Calculated properties

We ran HSE06@PBE on an isolated sheet of Mo₃S₄Se₂ [Cm] (1L) and found that its computed smallest direct gap is 2.259 eV.

When the neutral point defect V(Ni) (next to 6 Al, 2 Co, 4 Ni and 2 Ti) in Al₂CoNi₂Ti [Amm2] (24-atom simulation cell) is calculated with PBEsol, the mean density of states in a window of roughly ±0.4 eV centred on E_F is 0.640 states/eV per atom.

When platinum digermanide (PtGe₂) [Pnnm] is calculated with vdW-DF-cx (remark: doubtful: it includes the strain energy of another functional's geometry), the formation enthalpy is -0.4 eV/atom.

We ran r2SCAN+D3(BJ) on a Mg₂N₄SiSn(100) slab [I4̄] (d_slab = 4.7 Å) (remark: doubtful: it includes the strain energy of another functional's geometry) and found that its surface energy σ is 1.9 J m⁻².

We ran PBEsol on the (110) surface of ZrSi2 [Cmcm] (7.1 Å film) and found that its surface energy σ is 2.1 J m⁻².

We ran r2SCAN on a (101̄0)-oriented film of indium antimonide (InSb) (approximately 12 Å thick, with P on the outermost Sb sites) and found that its ionization potential (IP) is 5.1 eV.

We ran PBEsol on CNNbZr [R3m] and found that its mean density of states in a window of roughly ±0.4 eV centred on E_F is 0.326 states/eV per atom.

When an InN₄Sc₂Y(100) slab [I4̄m2] (d_slab = 4.6 Å) is calculated with PBEsol, the ionization potential (IP) is 3.6 eV.

When YNiAl [P-62m] is calculated with LDA, the mean density of states in a window of roughly ±0.4 eV centred on E_F is 0.708 states/eV per atom.

We ran PBE on a B1 magnesium sulfide(001) slab (d_slab = 15.5 Å) and found that its ionization potential (IP) is 5.5 eV.

We ran PBE+D3(BJ) on the (11-20) surface of InGaAs2 [P3m1] (8.4 Å film) (remark: doubtful: it includes the strain energy of another functional's geometry) and found that its surface energy σ is 0.6 J m⁻².

When a neutral Bi vacancy in a sheet of Bi2Se3 (35-atom cell) is calculated with HSEsol (remark: doubtful), the ionization potential (IP) is 6.6 eV.

We ran PBEsol on the (11-20) surface of Ti2Pt2GeSi [R3m] (4.2 Å film) and found that its work function φ is 4.2 eV.

When a beta-mercury sulfide(110) slab [F4̄3m] (d_slab = 10.4 Å) is calculated with HSE06, the electron affinity χ is 4.7 eV.

When the point defect C(B) (3-fold site) in B₃Ru₂ [P6₃/mmc] (doped with 5.56% carbon) is calculated with r2SCAN, the lattice parameter a is 2.912 Å, the c-axis lattice parameter is 12.74 Å, the average nearest-neighbor distance at the 3-coordinate dopant site is 1.810 Å and the relative change in volume per atom is -0.171 %.

When a CNTi₄(100) slab [C2/m] (d_slab = 13.4 Å) is calculated with PBE, the mean nearest-neighbour distance is 2.072 Å, the slab thickness between the outermost nuclei is 11.46 Å and the minimum nearest-neighbour distance is 2.024 Å.

We ran SevenNet-l3i5+D3(BJ) (machine-learned potential) on an isolated sheet of Hf₂S₆Zr [C2/m] (1L) and found that its formation enthalpy is -1.6 eV/atom.

We ran r2SCAN+rVV10 on chromium(III) oxychloride (CrOCl) [Pmmn] and found that its atomic volume is 16 A^3/atom.

We ran TPSS on Al₅As₈Ga₃ [Cm] and found that its harmonic average of the effective mass of holes over crystal directions is 0.186 m_e.

When In substituting for Zn (site 1 of 2) in 4H-ZnS [P63mc] (6.25% In) is calculated with HSE06 (remark: doubtful), the total spin magnetic moment of the cell is 0.499 μB and the largest atomic spin magnetic moment is 0.165 μB.

When the (110) surface of SnGe [F-43m] (4.3 Å film, hydrogen-capped) is calculated with PBE, the ionization potential (IP) is 4.9 eV.

Experiment gives LiF (Fm-3m) an ionisation energy of 12 eV (approximate value, top of F 2p valence band). We ran rSCAN on a rock-salt lithium fluoride(110) slab (d_slab = 4.3 Å) and found that its ionization potential (IP) is 7.3 eV.

When a rock-salt hafnium nitride(001) slab [Fm3̄m] (d_slab = 11.2 Å) is calculated with WC (remark: doubtful: it includes the strain energy of another functional's geometry), the surface energy σ is 1.7 J m⁻².

We ran PBE on a GeO₄Ti(100) slab [Pmn2₁] (d_slab = 7.3 Å) and found that its ionization potential (IP) is 6.1 eV.